CrB-type YGe (space group Cmcm), +3.6% shear strain between [010] and [100]
functional: DFT (PBEsol)
density of states within about 0.2 eV of the Fermi energy: 0.498 states/eV per atom
Fermi velocity averaged over the Fermi surface: 4.589 10⁵ m/s
energy relative to the unstrained structure: 4.827 meV atom⁻¹
shear stress: 1.938 GPa

L12 TaIr₃, at 8 GPa
functional: rSCAN
density of states within about 0.2 eV of the Fermi energy: 0.308 states/eV per atom
Fermi velocity averaged over the Fermi surface: 6.794 10⁵ m/s